{"compound": "rhombohedral manganese(II) metasilicate", "space_group": "R-3", "system": "+1.6% equibiaxial strain in (0001)", "method": "rigid-ion Morse (force field)", "lowest optical phonon frequency at Γ (imaginary shown as negative) [cm-1]": 153.2}
{"compound": "D022 TaPt3", "system": "lattice fixed to that of VPt3", "method": "DFT (r2SCAN)", "lowest optical phonon frequency at Γ (imaginary shown as negative) [cm-1]": 138.4}
{"compound": "orthorhombic barium gold phosphide (BaAu2P4)", "space_group": "Fddd", "system": "-1% equibiaxial strain in (010)", "method": "DFT (PBEsol)", "lowest optical phonon frequency at Γ (imaginary shown as negative) [cm-1]": 20.12}
{"compound": "trigonal ordered Cs1.5Na0.5Mo0.5W0.5O4", "space_group": "P3m1", "method": "DFT (r2SCAN)", "lowest optical phonon frequency at Γ (imaginary shown as negative) [cm-1]": 34.05, "ε∞ (isotropic average)": 2.723, "isotropically averaged refractive index n(λ → ∞)": 1.650, "birefringence (ne − no)": 0.032}